First-principles data

[r²SCAN-D4//ωB97X-D3(BJ)] the gas-phase dissociative electron attachment e⁻ + Hf(NHtBu)(OMe)3 → Hf(OMe)3⁻ + NHtBu (remark: not checked against measurements): thermodynamic threshold energy at 0 K = 3.84 eV
[ωB97X-V] pre-reaction complex of Ni(acac)2 with HN(CH3)2 in the gas-phase protolysis giving Ni(N(CH3)2)(acac) and Hacac, triplet; Hacac: acetylacetone (enol), acac: acetylacetonate: Hirshfeld charge of the first reactant fragment = -0.22 e, α minus β electron population on the first reactant's atoms = 1.93
[r²SCAN+rVV10] single Al adatom on a free-standing pristine 1T-ZrS2 monolayer (remark: not checked against measurements; may not be converged): ΔE‡ for passage through the sheet from the most stable site = 2.96 eV
[HSE06 on r²SCAN geometries] Ge-doped BP (F-43m, 3.12% of P sites substituted, 1.3×10²¹ cm⁻³), non-SOC calculation, ordered array of neutral impurities, host at its undoped r2SCAN lattice constants (remark: not checked against measurements): distance of EF below the VB edge (undoped host, equal number of holes, jellium countercharge) = 0.365 eV
[DD-r²SCAN] C in Fd-3m, O on C's site next to a vacancy of C, in its lowest form at each charge: (+/0) thermodynamic transition level above the valence band edge = 1.88 eV, dε(+1/0)/dP, referenced to the VBM = -3 meV/GPa, pressure coefficient of the (+1/0) transition level relative to the conduction band, as depth below the CBM = 8 meV/GPa
[G0W0@ωB97X-D3(BJ)//ωB97X-D3(BJ)] gaseous GeMe(OMe)3, name: trimethoxy(methyl)germane: binding energy of occupied level 7 counted down from the HOMO, degenerate levels counted once = 14.6 eV, binding energy of occupied level 8 counted down from the HOMO, degenerate levels counted once = 14.7 eV, binding energy of occupied level 9 counted down from the HOMO, degenerate levels counted once = 15.1 eV, binding energy of occupied level 10 counted down from the HOMO, degenerate levels counted once = 15.2 eV, binding energy of occupied level 11 counted down from the HOMO, degenerate levels counted once = 15.6 eV, binding energy of occupied level 12 counted down from the HOMO, degenerate levels counted once = 16.2 eV
[ωB97X-D3(BJ)] gas-phase adduct of Ga(CH3O)2(CH3) with CH3OH preceding protonolysis to Ga(CH3O)3 and CH4, singlet spin state: d(H–C) for the bond formed by the reaction = 3.72 Å, H-C Mayer bond order (bond formed by the reaction) = 0.00
[HISS] zincblende Si0.5Ge0.5 in F-43m, #216, H–C complex (H_i–C_Si), atomically ordered alloy, net magnetization 0 μB/cell (q = +1), 1 μB/cell (q = 0) (remark: the same atoms are lower as another defect; this method missed its lab check): (+/0) thermodynamic transition level above the valence band edge = 0.27 eV, (+/0) thermodynamic transition level below the conduction band edge = 1.08 eV
[DFT-r2SCAN] one monolayer of PbGeSe2 in the SnS structure type, oriented with Ge,Se above and Pb,Se below, fixed-lattice homogeneous switching (remark: not checked against measurements): E_barrier (polarization switching) = 194.05 meV per 4-atom cell
[RPBE//r²SCAN+rVV10] clean adatom/rest-atom reconstructed Si(111)-(2×2) after uptake of 2.0 HCl/nm², simulation cell with a 1.53 nm² cross-section parallel to the surface (remark: a rebuilt layer, which a real surface needn't reach; r2SCAN+rVV10 missed its lab check on level shifts): ΔV_vac relative to the unmodified surface, referenced to the bulk-like potential in the slab interior = 0.26 eV
[r²SCAN molecular dynamics] a-SiO2 with F (reconstructed), one impact of a neutral 5 eV Cl atom, normal incidence, impact line 0.56 Å from a F atom 1.4 Å below the top and 0.92 Å from a Si atom 2.3 Å below the top, slab at 0 K (remark: not checked against measurements; one trajectory, not a mean; a learned potential made the glass): number of target bonds broken and not re-formed = 0.00
[DFT-HSE06] amorphous HfO2 film on amorphous Al2O3, O atom (bonded to 3 Hf at 2.03 to 2.18 Å; 3.8 Å from the defect's centre; 3.9 Å into the amorphous HfO2 from the interface) at an O vacancy (charge -2; 0.5 Å into the amorphous HfO2 from the interface) in a stack (remark: one small model of the interface; includes a wider rearrangement of the stack): ground-state IAO charge of O = -0.77 e
[r²SCAN+rVV10//rev-vdW-DF2] adsorbed CH2CCHCC splitting into adsorbed CH2CCH and C2 on the η2-CuAl(001) slab (Al/Cu-terminated, axes b < c < a) (remark: not checked against measurements): ΔrE for separately adsorbed species = 0.57 eV
[RPBE] Si diffusion along the Σ13 (431)[-111] symmetric tilt grain boundary in bcc Mo (remark: the same calculation in r2SCAN missed its lab check): segregation energy relative to the most stable site in bulk Mo (negative = favourable) = -0.70 eV
[rev-vdW-DF2] hydroxylated MgO(111), bridging OH density 13.1/nm², band of the O-H stretch of hydrogen-bonded OH bonded to three Mg (3 modes per cell) at the reacting site after the step O-H* + HfCl4 → O-HfCl3* + HCl, cell covering 0.9 square nanometres (remark: not checked against measurements; the product may have lower forms): infrared intensity I⊥ (per cell, field perpendicular to the surface plane) = 260 km/mol
[DFT-r2SCAN] cubic O3Y2, O–Ge complex (O_i–Ge_Y), charge +1, C1 symmetry, local vibrational mode: the only one found about its light atoms, mainly a stretch of O-O: fraction of the mode's kinetic energy on one O atom 1.47 Å from the defect O atom = 0.53, proportion of the vibrational mode's kinetic energy localised on the oxygen of the defect = 0.46, displacement angle θ relative to ⟨110⟩ (defect O) = 7 °
[harmonic transition-state theory on r²SCAN+rVV10//rev-vdW-DF2] SiH2I2* dissociation into SiH2I* and I* on Si-terminated NiSi2(111) with 15.6 preadsorbed Ni atoms per nm², 1.15 nm² of surface per periodic cell (remark: the same calculation in rev-vdW-DF2 missed its lab check on clean surfaces' barriers): log10 kb (s⁻¹ per site, unit coverages) at 300 °C = 5.7, log10 of the reactive sticking coefficient at 300 °C = 0.0
[r²SCAN ΔSCF on r²SCAN+rVV10 geometries] clean Co(0001), Cl atom (bonded to Mo, and to 2 Co of the surface; one of 2 alike) of intact adsorbed MoOCl4, θ = 1.19 nm⁻² (remark: its lab check passed, but had no case like this; at best metastable, as a reacted form is lower): Cl 2p3/2 BE (vs. EF, one-point calibration to experiment) = 198.80 eV
[HSE06 ΔSCF on r²SCAN geometries] gallium zinc oxide (amorphous, 2 Ga per 1 Zn), O atom (neighbours Ga at 1.83 Å (which has 4 O), Ga at 1.85 Å (4 O), Zn at 1.97 Å (4 O)), defect-free, melt-quenched sample 5 (remark: not checked against measurements; a learned potential made the glass): O 1s BE shift vs. mean O BE of the defect-free film = 0.06 eV
[PBEsol on r²SCAN geometries] additional bismuth atom in the amorphous W36Si14N50 matrix, largest interstitial voids as initial sites, relaxed, arithmetic mean over sites (remark: the same calculation in r2SCAN missed its lab check; a learned potential made the glass; a lower path may be missing; the glass settled further at some sites; single hops understate the barrier to diffusion): minimum migration energy for one hop = 2.23 eV
[DFT-r2SCAN] wurtzite GaN in P63mc, F on N's site next to Sc on Ga's site, net spin 1 μB at charge +1 and 0 μB at charge 0 (remark: one charge is never the lowest (negative U); it has rearranged away from the named sites): ΔQ (+1/0) = 4.61 amu^½ Å, max. atomic displacement, +1/0 = 0.57 Å
[DFT-r2SCAN] monoclinic HfO2 in P21/c, Nb on Hf's site next to Si on Hf's site, charge 0, C1 symmetry, local vibrational mode: the 2nd highest of 2, mainly a stretch of O-Si (remark: its lab check passed, but had no case like this; may lie within the host's longitudinal optical band): harm. freq. = 866 cm^-1, wavenumber ν̃ in the harmonic approximation (Si-30 replacing Si-28 on the defect's Si site) = 859 cm^-1, harmonic frequency ω with an O atom 1.66 Å away from the defect's Si labeled as ¹⁸O instead of ¹⁶O = 839 cm^-1
[DFT-r2SCAN] Al3Os2 in I4/mmm, #139, freestanding NW (wire axis ∥ [110], D = 1.18 nm), 35 atoms per unit cell, composition Al21Os14 (remark: partly reconstructed from the ideal cut; magnetic here, unlike the bulk, perhaps spuriously; its moments gain little, and may vanish with more k-points): N(EF) = 0.339 states/(eV atom)
[DFT-HSE06] A-La2O3, Ti dopant on a La site (Ti_La), overall spin moment 0 μB when the defect charge is -1, 1 μB when it is -2 (remark: the spin is unsure; a lower electronic state was found; the host also self-traps holes; such energies were too low in their lab check): vertical optical emission energy, defect to valence band, charge -2 before capture = 3.79 eV